First-principles data

InAlO₃ (space group R32), neutral hydrogen in an interstitial position, pure-element reservoirs, 40-atom supercell / DFT (LDA) / formation energy: 1.80 eV
MoN (space group P6₃/mmc), neutral oxygen in an interstitial position, N-rich limit, 32-atom supercell / DFT (LDA) (remark: doubtful: it includes the strain energy of another functional's geometry) / formation energy: 2.65 eV
Ti₂SiGe (space group C2/m), neutral silicon on the titanium site, pure-element reservoirs, 28-atom supercell / DFT (r2SCAN) (remark: doubtful: the cell's symmetry or starting geometry may have kept it from a lower structure) / formation energy: 1.67 eV
Ba₂SrTi₃O₉ (space group Pmm2), neutral oxygen-site vacancy (site 5 of 6), pure-element reservoirs, 30-atom supercell / DFT (r2SCAN) (remark: doubtful: it includes the strain energy of another functional's geometry) / formation energy: 5.98 eV
Zr₁₀Al₆O (space group P-31m), neutral aluminum-site vacancy, pure-element reservoirs, 34-atom supercell / DFT (PBEsol) (remark: doubtful: it includes the strain energy of another functional's geometry) / formation energy: 2.37 eV
Ti2HfCN2 (space group P3m1), neutral Ti vacancy (next to 3 C and 3 N), 24-atom cell, from the pure elements / vdW-DF2 (remark: doubtful: it includes the strain energy of another functional's geometry) / formation energy: 4.25 eV
CdHg₃Te₄ (space group Pmm2), neutral cadmium on the mercury site (site 1 of 4), pure-element reservoirs, 32-atom supercell / rev-vdW-DF2 (remark: doubtful: it includes the strain energy of another functional's geometry) / formation energy: -0.61 eV
Sn₃Si₅ (space group R3m), neutral silicon-site vacancy (site 5 of 5), Si-rich limit, 32-atom supercell / PET-OMat-S (machine-learned potential) / formation energy: 1.27 eV
ScNbC₂ (space group R-3m), neutral scandium-site vacancy, +1% equibiaxial strain in (0001) ∥ cubic {111}, supercell size: 28 atoms, pure elemental reservoirs / DFT (PBEsol) / formation energy: 8.21 eV
PtHg₄ (space group Im-3m), neutral hydrogen in an interstitial position, Hg-rich limit, 25-atom supercell / TPSS (remark: doubtful: it includes the strain energy of another functional's geometry) / formation energy: 0.79 eV
Y₂Sc₂InN₅ (space group Cm), neutral yttrium-site vacancy (site 2 of 2), pure-element reservoirs, 30-atom supercell / DFT (PBEsol) / formation energy: 8.98 eV
CaMgHf₂P₄ (space group P4/mmm), neutral magnesium-site vacancy, pure-element reservoirs, 32-atom supercell / DFT (PBE) / formation energy: 3.37 eV